According to r²SCAN, Mg$_{5}$(OH)$_{10}$·18H$_{2}$O (space group P1) has an E$_{form}$ of -1.27 eV atom⁻¹. At the r²SCAN+U level, Be2FeF7 (space group Cmmm) shows a computed VBM–CBM gap of 4.19 eV. According to PBEsol+DMFT at 600 K with U = 5 eV, Cs$_{2}$LiMoCl$_{6}$ (space group R$\bar{3}$) (u: 5.0, double counting: following, kelvin: 600) has a magnetic-ion share of the DMFT DOS at the gap edge where that share is smaller (0 if gapless or if a wide band sets the gap) of 80 %. At the PBE level, ScRuRhAl (space group F$\bar{4}$3m) shows an E$_{form}$ of -0.82 eV atom⁻¹. According to PBE, SrHgTi$_{2}$O$_{6}$ (space group Immm) has a shear modulus G of 89 GPa and a tensile modulus of 229 GPa. According to r²SCAN+rVV10, LiH$_{5}$TeO$_{6}$ (space group P1) has a density of 3.59 g/cc and a cohesive energy per atom of 3.76 eV atom⁻¹. At the r²SCAN level, CaU2TeO10 (space group P1) shows a net magnetic moment μ of 0.00 μB per atom. According to r²SCAN, Ca$_{4}$PbO$_{5}$ (space group R$\bar{3}$m) has a net magnetic moment μ of 0.00 μB per atom.